According to r2SCAN+rVV10, the etch step (*O)3Si(OH) + HCl(g) + H2O(g) → (*O)3SiCl + H2O(g) + H2O(g) (HCl replacing OH, with H2O as the proton's relay) on silanol-terminated alpha-cristobalite SiO$_{2}$ (101) surface, 4.9 OH nm⁻², all single silanols (surface area of 1.63 nm² per cell) (remark: the saddle covers only a later part of the step) has a lower bound on the transition state's imaginary frequency of 106 cm-1.